Formula, Symmetry, Case, Functional, Remark, Result
ε-Ag3Sn, -, -, r²SCAN+rVV10, -, compression modulus 97 GPa
ZnSnTeO6, P42nm, -, r2SCAN meta-GGA, -, crystal density 6.60 g/cc; decomposition energy ΔE_d (compound minus competing phases) -22 meV/atom; cohesive energy 4.14 eV/atom
Ga4Se3, Pnnm, -, vdW-DF-cx, -, crystal density 5.50 g/cc; decomposition energy ΔE_d (compound minus competing phases) 44 meV/atom
Ta8WRe3Au12, P4/mmm, -, r2SCAN meta-GGA, -, magnetic moment 0.00 μB per atom
TlGdTi2O6, Pmc21, (001) surface, r2SCAN meta-GGA, may be polar, surface energy 1.75 J/m^2
Al3Ti4N7, P3m1, -, isotropic Eliashberg theory in PBEsol, -, superconducting critical temperature T_c from the isotropic Eliashberg equations 10.0 K
NaSr2C6S2, R3m, spin-orbit: if heavy, r2SCAN meta-GGA, -, "r2SCAN resistivity of a square wire of width 8 nm at 300 K, including any spin-orbit correction 19.9 micro-ohm cm"
Si13Se2, P-4m2, -, r²SCAN+rVV10, -, volume 21.2 A^3/atom
Ni2GaAl2, P-3m1, -, "phonons alone in r²SCAN, at 300 K", -, conduction-electron mean free path at 300 K calculated with r2SCAN plus any correction for spin-orbit interaction 26.6 nm; phonon-limited electrical resistivity at 300 K 5.76 micro-ohm cm
MoB3, R-3m, -, r2SCAN meta-GGA, -, crystal density 5.83 g/cc; decomposition energy ΔE_d (compound minus competing phases) 2 meV/atom; cohesive energy 6.39 eV/atom; density of states at the Fermi level 0.11 per eV per atom
KSr2Hg2V3O12, I41/acd, -, r2SCAN meta-GGA, -, magnetic moment 0.00 μB per atom
ordered Hg0.5Zn0.5BeTe2, P-4m2, -, HSE06 hybrid DFT, -, "HSE06 conduction-band complexity factor 1; m_e* (HSE06, lightest direction) 0.21 mₑ; m_e* (HSE06, heaviest direction) 0.41 mₑ; minimum same-k energy spacing from the lowest conduction band to the next near the conduction band minimum in HSE06 0.85 eV; assured electron complexity factor (HSE06) 1; assured electron density-of-states effective mass (HSE06) 0.32 mₑ"
ZnCo2O4, P2/m, -, r2SCAN meta-GGA, -, compression modulus 177 GPa
ordered Ge0.75Si0.25O2, C2/m, temperature: 300, r2SCAN meta-GGA, -, κ_L along c at 300 K (r2SCAN-BTE) 31.15 W m-1 K-1
Li2BC5, Cmcm, -, r2SCAN meta-GGA, -, modulus of elasticity in shear 139 GPa; Young's modulus E 330 GPa
Mg2Nb11Sb3, Pmm2, -, r²SCAN+rVV10, -, compression modulus 157 GPa